Computed values

## IrNi3Se8 (space group R-3, #148), (01-12) facet
r2SCAN results
surface energy: 0.52 J/m²

## Sn3Lu4O12 (space group P-1, #2), carriers: electrons
HSE06 results
electron mass in HSE06, in the lightest direction: 0.35 mₑ
electron mass in HSE06, in the heaviest direction: 0.42 mₑ
assured density-of-states mass of the electrons in HSE06: 0.38 mₑ
complexity factor of the electrons in HSE06: 1
assured complexity factor of the electrons in HSE06: 1
least vertical distance from the electrons' band to the next, near its edge, in HSE06: 2.2 eV